When monoclinic Gd2O7Si2 (P2_1/c) (at 300 K) is calculated with r2SCAN, the cubic-to-harmonic force ratio in percent at classical thermal displacements is 13, the percentage contribution of four-phonon processes to the scattering of heat-carrying phonons is 6 and the off-diagonal contribution to lattice thermal conductivity in percent is 15.
We ran r2SCAN on CeZnSbO (P4/nmm) (at 300 K) and found that its cubic-to-harmonic force ratio in percent at classical thermal displacements is 19, its percentage contribution of four-phonon processes to the scattering of heat-carrying phonons is 12 and its off-diagonal contribution to lattice thermal conductivity in percent is 6.
When marcasite LiO2 (Pnnm) (at 300 K) is calculated with r2SCAN, the cubic-to-harmonic force ratio in percent at classical thermal displacements is 22, the percentage contribution of four-phonon processes to the scattering of heat-carrying phonons is 15 and the off-diagonal contribution to lattice thermal conductivity in percent is 7.
When monoclinic Al2Cu2SeTe3 (C2) (at 600 K) is calculated with r2SCAN+rVV10, the cubic-to-harmonic force ratio in percent at classical thermal displacements is 29, the percentage contribution of four-phonon processes to the scattering of heat-carrying phonons is 24 and the off-diagonal contribution to lattice thermal conductivity in percent is 3.
When tetragonal Ag2AlBO4 (I-4) (at 600 K) is calculated with r2SCAN, the cubic-to-harmonic force ratio in percent at classical thermal displacements is 21, the percentage contribution of four-phonon processes to the scattering of heat-carrying phonons is 34 and the off-diagonal contribution to lattice thermal conductivity in percent is 38.
We ran r2SCAN on Cu2CdGeSe2S2 (Fmm2) (at 300 K) and found that its cubic-to-harmonic force ratio in percent at classical thermal displacements is 22, its percentage contribution of four-phonon processes to the scattering of heat-carrying phonons is 17 and its off-diagonal contribution to lattice thermal conductivity in percent is 3.
We ran r2SCAN on orthorhombic ClO2SbSr (Cmcm) (at 300 K) and found that its cubic-to-harmonic force ratio in percent at classical thermal displacements is 16, its percentage contribution of four-phonon processes to the scattering of heat-carrying phonons is 9 and its off-diagonal contribution to lattice thermal conductivity in percent is 4.
We ran r2SCAN+U on cubic Ba2FeLaO6 (Fm-3m) (at 300 K) and found that its cubic-to-harmonic force ratio in percent at classical thermal displacements is 15, its percentage contribution of four-phonon processes to the scattering of heat-carrying phonons is 19 and its off-diagonal contribution to lattice thermal conductivity in percent is 9.